First-principles data

A neutral Zn vacancy (V_Zn) in Zn₃Co₂Sc₃ (P6̄2m, #189) (24-atom supercell, elemental reference states) was studied in PET-OMat-S (machine-learned potential), where its formation energy E_f equals 1.30 eV. Within r2SCAN-L, a neutral Zn vacancy (V_Zn) (site 2 of 2) in Zn₃Pt₁₂Nb (P4/mmm, #123) (32-atom supercell, elemental reference states) (remark: doubtful: it includes the strain energy of another functional's geometry) is found to have a formation energy E_f of 1.87 eV.